First-principles data

PBE+D3(BJ) predicts that a 2D sheet of HfSTe (P3m1) (2 monolayers) (remark: doubtful) has a work function of 4.83 eV. DFT-LDA gives AlBi₂O₆Sc (R3) a bulk modulus of 138 GPa.